Calculated properties

1. KYHf2Se6 (Amm2): MACE-MPA-0 (machine-learned potential) E_f -1.27 eV/atom
2. CrCoSi6P6 (P2_1): GGA-PBE E_f -0.22 eV/atom
3. PtRh2Al3 (Cmmm): GGA-PBE E_f -1.03 eV/atom
4. SrHgPBr (Pmm2): PW91 E_f -1.02 eV/atom
5. zinc-blende copper(II) oxide: DFT-LDA (remark: doubtful: it includes the strain energy of another functional's geometry) E_f -0.63 eV/atom; vs experiment: CuO (tenorite, C2/c): formation enthalpy -157.3 kJ/mol (298 K)
6. Y4Sb2S3 (P-43m): PET-OMat-S+D3(BJ) (machine-learned potential) E_f -1.04 eV/atom
7. ordered Hf0.5Zr0.5O2 (Cmmm): LAK (remark: doubtful: it includes the strain energy of another functional's geometry) E_f -3.86 eV/atom
8. Co3PdSiGe (Pm): GGA-PBE E_f -0.27 eV/atom
9. HfWTi2O8 (Cmm2): r²SCAN+rVV10 (remark: doubtful: it includes the strain energy of another functional's geometry) E_f -3.15 eV/atom
10. germanium monotelluride (Ibam): r²SCAN+rVV10 E_f 0.11 eV/atom; vs experiment: GeTe (R3m): formation enthalpy -33.4 kJ/mol (298 K)
11. ordered GeS0.25Se0.5Te0.25 (Pm): r²SCAN+rVV10 (remark: doubtful: it includes the strain energy of another functional's geometry) E_f -0.15 eV/atom
12. GaAl2N3 (P3m1): PET-OMAD-S (machine-learned potential) E_f -1.20 eV/atom
13. VNb5N6 (P-6m2): GGA-PBE E_f -1.12 eV/atom
14. Na2Cr2SnO6 (C2/m): PBE+U E_f -2.21 eV/atom
15. CoRu3Si4 (Pm): optB88-vdW (remark: doubtful: it includes the strain energy of another functional's geometry) E_f -0.42 eV/atom
16. ZrTi4Nb3N8 (R3m): DFT-LDA E_f -1.86 eV/atom
17. NbSiC2 (P3m1), P3m1 chemical order, 12% hetero-pairs: PET-MAD-S 1.6 (machine-learned potential) E_f -0.12 eV/atom
18. InGe (I-4m2): GGA-PBEsol E_f 0.17 eV/atom
19. TiSO5 (Pnma): r²SCAN+rVV10 (remark: doubtful: it includes the strain energy of another functional's geometry) E_f -2.30 eV/atom; vs experiment: TiSO5 (phase not stated): formation enthalpy -1637 kJ/mol, or -2.4238 eV/atom (298 K)
20. VMoSeTe3 (P-3m1): rev-vdW-DF2 E_f -0.36 eV/atom
21. ordered MgS0.875Se0.125 (P3m1): GGA-PBE (remark: doubtful: it includes the strain energy of another functional's geometry) E_f -1.39 eV/atom
22. Bi2LuAlO6 (R3): RPBE (remark: doubtful: it includes the strain energy of another functional's geometry) E_f -1.96 eV/atom
23. Co2AgCu (Cm): MACE-MPA-0 (machine-learned potential) E_f 0.30 eV/atom
24. Sr2Hg4CdIn (R-3m): LAK (remark: doubtful: it includes the strain energy of another functional's geometry) E_f -0.18 eV/atom
25. ordered Mg0.4Zn0.6Se0.2Te0.8 (Imm2): DFT-LDA E_f -0.61 eV/atom
26. Ga2Al5As7 (C2), C2 order with 43% unlike pairs: GGA-PBEsol E_f -0.40 eV/atom
27. ordered CaMg0.5Cd0.5NI (Cmm2): GGA-PBEsol E_f -0.76 eV/atom
28. WNbS3Te (P3m1): DFT-LDA (remark: doubtful: it includes the strain energy of another functional's geometry) E_f -0.86 eV/atom
29. In5Sn (R32): GGA-PBE E_f 0.02 eV/atom
30. YGa3O6 (R3): GGA-PBE E_f -2.18 eV/atom
31. LaFe2P2 (I4/mmm): PET-OMat-S (machine-learned potential) E_f -1.01 eV/atom
32. ordered Si0.0625Ge0.9375 (P3m1): GGA-PBEsol E_f 0.01 eV/atom